## BaCuAs$_2$ in Cmcm, No. 63
DFT-r2SCAN results
absorption of a small sphere in water (400 to 700 nm): 19 μm²/μm³
absorption of a small sphere in water (700 to 1350 nm): 7.8 μm²/μm³

## monoclinic La₄SiPTe₂ in No. 10
r²SCAN+rVV10 results
absorption of a small sphere in water (400 to 700 nm): 11 μm²/μm³
absorption of a small sphere in water (700 to 1350 nm): 6.4 μm²/μm³

## SrHfSb$_2$ in R-3m, No. 166
r²SCAN+rVV10 results
absorption of a small sphere in water (400 to 700 nm): 15 μm²/μm³
absorption of a small sphere in water (700 to 1350 nm): 5.0 μm²/μm³

## Ba$_2$PdGa$_3$ in Fmmm, No. 69
DFT-r2SCAN results
absorption of a small sphere in water (400 to 700 nm): 31 μm²/μm³
absorption of a small sphere in water (700 to 1350 nm): 4.9 μm²/μm³

## Ag$_3$Zn in Pmmn, No. 59
DFT-r2SCAN results
absorption of a small sphere in water (400 to 700 nm): 20 μm²/μm³
absorption of a small sphere in water (700 to 1350 nm): 1.0 μm²/μm³

## Y2Pd6Ge in P-3m1
DFT-r2SCAN results
absorption of a small sphere in water (400 to 700 nm): 16 μm²/μm³
absorption of a small sphere in water (700 to 1350 nm): 4.8 μm²/μm³

## Ta$_7$Nb$_2$Pd in P-1, No. 2
DFT-r2SCAN results
absorption of a small sphere in water (400 to 700 nm): 15 μm²/μm³
absorption of a small sphere in water (700 to 1350 nm): 3.5 μm²/μm³

## TmAu$_2$ in I4/mmm, No. 139
DFT-r2SCAN results
absorption of a small sphere in water (400 to 700 nm): 18 μm²/μm³
absorption of a small sphere in water (700 to 1350 nm): 7.1 μm²/μm³

## Pt2CuZn6 in C2/m
DFT-r2SCAN results
absorption of a small sphere in water (400 to 700 nm): 18 μm²/μm³
absorption of a small sphere in water (700 to 1350 nm): 3.8 μm²/μm³

## Ni$_8$Al$_2$As in Immm, No. 71
DFT-r2SCAN results
absorption of a small sphere in water (400 to 700 nm): 22 μm²/μm³
absorption of a small sphere in water (700 to 1350 nm): 4.8 μm²/μm³

## BaPd$_2$PtGa$_4$ in R-3m, No. 166
DFT-r2SCAN results
absorption of a small sphere in water (400 to 700 nm): 26 μm²/μm³
absorption of a small sphere in water (700 to 1350 nm): 4.9 μm²/μm³

## ordered Sr$_{2.5}$Ca$_{0.5}$As$_2$ in Immm, No. 71
r²SCAN+rVV10 results
absorption of a small sphere in water (400 to 700 nm): 8.4 μm²/μm³
absorption of a small sphere in water (700 to 1350 nm): 1.5 μm²/μm³

## Mg$_3$Au$_2$Ga in P4/mmm, No. 123
DFT-r2SCAN results
absorption of a small sphere in water (400 to 700 nm): 10 μm²/μm³
absorption of a small sphere in water (700 to 1350 nm): 1.1 μm²/μm³

## Y$_2$PdPt$_5$ in Pbam, No. 55
DFT-r2SCAN results
absorption of a small sphere in water (400 to 700 nm): 9.0 μm²/μm³
absorption of a small sphere in water (700 to 1350 nm): 5.6 μm²/μm³

## Zr$_4$FeRh in I422, No. 97
DFT-r2SCAN results
absorption of a small sphere in water (400 to 700 nm): 15 μm²/μm³
absorption of a small sphere in water (700 to 1350 nm): 3.8 μm²/μm³

## La2Ag4Zn3Al in P-4m2
DFT-r2SCAN results
absorption of a small sphere in water (400 to 700 nm): 32 μm²/μm³
absorption of a small sphere in water (700 to 1350 nm): 4.3 μm²/μm³

## CaAg$_2$Au$_4$Sn in R-3m, No. 166
DFT-r2SCAN results
absorption of a small sphere in water (400 to 700 nm): 15 μm²/μm³
absorption of a small sphere in water (700 to 1350 nm): 2.8 μm²/μm³

## LaCu$_2$ZnAl in I-4m2, No. 119
DFT-r2SCAN results
absorption of a small sphere in water (400 to 700 nm): 24 μm²/μm³
absorption of a small sphere in water (700 to 1350 nm): 4.8 μm²/μm³

## ordered Mg$_{0.125}$Zn$_{0.875}$ in Fm-3m, No. 225
DFT-r2SCAN results
absorption of a small sphere in water (400 to 700 nm): 5.6 μm²/μm³
absorption of a small sphere in water (700 to 1350 nm): 0.50 μm²/μm³

## Sr2Ru2P2N in C2/m
DFT-r2SCAN results
absorption of a small sphere in water (400 to 700 nm): 17 μm²/μm³
absorption of a small sphere in water (700 to 1350 nm): 6.5 μm²/μm³

## Sr$_2$Pt$_3$InSi$_4$ in P-4m2, No. 115
DFT-r2SCAN results
absorption of a small sphere in water (400 to 700 nm): 22 μm²/μm³
absorption of a small sphere in water (700 to 1350 nm): 7.0 μm²/μm³

## Ca$_3$Pt$_4$Al$_7$ in C2/m, No. 12
DFT-r2SCAN results
absorption of a small sphere in water (400 to 700 nm): 21 μm²/μm³
absorption of a small sphere in water (700 to 1350 nm): 4.0 μm²/μm³

## SrPd$_2$P in Pnma, No. 62
DFT-r2SCAN results
absorption of a small sphere in water (400 to 700 nm): 15 μm²/μm³
absorption of a small sphere in water (700 to 1350 nm): 7.0 μm²/μm³

## Y$_3$Mg$_3$IrCu$_2$ in P-62m, No. 189
DFT-r2SCAN results
absorption of a small sphere in water (400 to 700 nm): 24 μm²/μm³
absorption of a small sphere in water (700 to 1350 nm): 5.8 μm²/μm³

## LaZrCu in Cmcm, No. 63
DFT-r2SCAN results
absorption of a small sphere in water (400 to 700 nm): 15 μm²/μm³
absorption of a small sphere in water (700 to 1350 nm): 5.0 μm²/μm³

## Ca$_4$Au$_3$In in Pmm2, No. 25
DFT-r2SCAN results
absorption of a small sphere in water (400 to 700 nm): 37 μm²/μm³
absorption of a small sphere in water (700 to 1350 nm): 5.7 μm²/μm³

## SrPdPtSn$_2$ in I-4m2, No. 119
DFT-r2SCAN results
absorption of a small sphere in water (400 to 700 nm): 28 μm²/μm³
absorption of a small sphere in water (700 to 1350 nm): 7.6 μm²/μm³

## Sr$_2$Pt$_3$AuAs$_4$ in P-4m2, No. 115
DFT-r2SCAN results
absorption of a small sphere in water (400 to 700 nm): 24 μm²/μm³
absorption of a small sphere in water (700 to 1350 nm): 5.9 μm²/μm³

## SrMgAu$_2$Ga in I-4m2, No. 119
DFT-r2SCAN results
absorption of a small sphere in water (400 to 700 nm): 29 μm²/μm³
absorption of a small sphere in water (700 to 1350 nm): 4.1 μm²/μm³

## GdCu$_4$Au in F-43m, No. 216
DFT-r2SCAN results
absorption of a small sphere in water (400 to 700 nm): 16 μm²/μm³
absorption of a small sphere in water (700 to 1350 nm): 9.0 μm²/μm³

## Ti6Al2C in Fm-3m
DFT-r2SCAN results
absorption of a small sphere in water (400 to 700 nm): 14 μm²/μm³
absorption of a small sphere in water (700 to 1350 nm): 5.4 μm²/μm³

## Cu$_2$Zn$_3$Al in Fddd, No. 70
DFT-r2SCAN results
absorption of a small sphere in water (400 to 700 nm): 11 μm²/μm³
absorption of a small sphere in water (700 to 1350 nm): 2.8 μm²/μm³